DFT results

TiCo2Al2 (I4/mmm, #139) by HSE (remark: doubtful: it relaxed to a cell whose proportions differ from the given one's by over 8%) => density of states N(E) averaged over approximately E_F ± 0.4 eV 0.436 states/eV per atom, near-E_F spin polarization -14.13 %, maximum local spin moment 1.854 μB
TaW2MoS8 (P1), neutral S-on-W antisite (site 1 of 2), 24-atom cell by HSE06+D3(BJ) => density of states N(E) averaged over approximately E_F ± 0.4 eV 0.106 states/eV per atom
V6Mo (R-3) by GGA-PBEsol => calculated band gap 0.00 eV
MoPt2SiGe2 (Pmc21, #26) by GGA-PBEsol => density of states N(E) averaged over approximately E_F ± 0.4 eV 0.242 states/eV per atom, Hill shear modulus 86.22 GPa, modulus of elasticity (Hill average) 225.1 GPa, isotropic Poisson ratio (VRH) 0.305, longitudinal sound speed in the polycrystalline material 5.085 km/s, transverse elastic wave velocity in the polycrystal 2.691 km/s
Au5Ag (P-62m, #189) by r2SCAN+SOC => density of states N(E) averaged over approximately E_F ± 0.2 eV 0.293 states/eV per atom
Ba6IrO2 (C2/m, #12) by HSE => density of states N(E) averaged over approximately E_F ± 0.4 eV 0.548 states/eV per atom
YFe4As2 (P42/mnm, #136), Ge substitutional on As, 1 in every 8 substituted by GGA-PBEsol (remark: doubtful) => total magnetization of the cell 10.85 μB
InGaAlP3 (Cmc21, #36) by SevenNet-l3i5 (machine-learned potential) => Debye temperature (elastic) 369.5 K
B11 TiAg(101), thickness t = 13.5 Å by GGA-PBEsol (remark: doubtful) => density of states N(E) averaged over approximately E_F ± 0.2 eV 0.784 states/eV per atom
Ba3LaS4 (P2/c), (010) surface, 8.7 Å film by r2SCAN+SOC => calculated band gap 0.00 eV
Cu2AlGaBr8 (C2) by evGW0@r2SCAN => optical absorption threshold at 10 per micron 4.601 eV, spectral reflectance at 589 nm 10.00 %, optical constant n at 589 nm 1.925, imaginary part of the refractive index at 589 nm 0.000, optical constant n at 193 nm 2.612, imaginary part of the refractive index at 193 nm 0.293
ordered Cd0.8Hg0.2S0.4Se0.6(11-20) (R3m, #160), thickness t = 4.2 Å by r²SCAN => electron affinity χ 3.83 eV
Ga5PSb4 (Imm2), (010) surface, 10.6 Å film by HSE12 => calculated band gap 1.34 eV
Ni8PtSi3 (P1, #1), dopants far apart by r²SCAN => density of states N(E) averaged over approximately E_F ± 0.4 eV 0.676 states/eV per atom
PdNi2Ge4 (R-3m, #166) by r²SCAN => unit cell dimension a 3.810 Å, lattice parameter c 25.37 Å
ordered Ba0.5Sr0.5ZnSi0.5Sn0.5(11-20) (P3m1, #156), thickness t = 6.7 Å by r²SCAN => nearest-neighbor distance averaged over all atoms 2.746 Å, z_max − z_min of the slab's atomic positions 5.108 Å, minimum interatomic distance 2.368 Å
rhombohedral ScF3 (R-3c, #167), neutral vacancy on the F sublattice, 32-site supercell, μ_F at the F-rich limit by GGA-PBEsol => energy of formation 6.65 eV
InAlTe3 (Cc, #9) by PBEsol+D3(BJ) => CBM effective mass 0.24 m₀
Pd6InBi2, (10-10)-cut slab, ≈13-Å-thick layer with the outermost Pd substituted by Zn, indices in the ordered crystal's lattice basis by GGA-PBEsol => nearest-neighbor distance averaged over all atoms 2.659 Å, thickness d from the bottommost to the topmost atom 11.49 Å, nearest-neighbour distance from a substitution site to the rest of the slab 2.546 Å
ordered LuCuCoAs1.5P0.5 (C2, #5) by r²SCAN => formation energy -0.57 eV atom⁻¹
FrRhF6 (R-3), S substituting for F, 1 in 18 by GGA-PBEsol (remark: doubtful: the cell isn't fully relaxed) => density of states N(E) averaged over approximately E_F ± 0.4 eV 0.482 states/eV per atom, near-E_F spin polarization -67.19 %, total magnetization of the cell 1.28 μB, maximum local spin moment 1.011 μB
HfPt2Ni (P4/mmm, #123), Ta substitutional on Hf, 1 in every 8 substituted by r²SCAN => substitution energy E_sub 1.98 eV
TiNiSi (P-62m, #189) by GGA-PBEsol => density of states N(E) averaged over approximately E_F ± 0.2 eV 0.647 states/eV per atom, Hill shear modulus 105.9 GPa, modulus of elasticity (Hill average) 267.4 GPa, C11 306.3 GPa, C12 121.2 GPa, C13 134.6 GPa
Ti3TaC2N2 (R-3m, #166) by r2SCAN+SOC (remark: doubtful: it includes the strain energy of another functional's geometry) => formation energy -1.44 eV atom⁻¹
ZnBi2O4(010) (C2/m, #12), thickness t = 8.5 Å by r²SCAN => ionisation energy 5.33 eV
Nb5W3 (Cmmm) by MACE-MPA-0 (machine-learned potential) => Debye temperature (elastic) 301.9 K
Zr2Co (I4/mcm, #140) by r2SCAN-L => density of states N(E) averaged over approximately E_F ± 0.4 eV 1.122 states/eV per atom
HfTi2SnS8 (P2/m), neutral O interstitial, 24-atom cell by GAM => calculated E_gap (HOMO-LUMO) 0.033 eV
BaZn2AlGe(100) (I4mm, #107), thickness t = 11.1 Å by r²SCAN => calculated band gap 0.00 eV
Cd4ZnSTe4 (Imm2), (100) surface, 6.7 Å film by GGA-PBEsol => nearest-neighbor distance averaged over all atoms 2.644 Å, minimum interatomic distance 2.494 Å
Li4ZnN2(11-20) (R-3m, #166), thickness t = 5.4 Å by r²SCAN => electron affinity χ 2.57 eV
Pb4SnS3Se2(100) (Imm2, #44), thickness t = 8.4 Å by HISS+SOC => ionisation energy 5.16 eV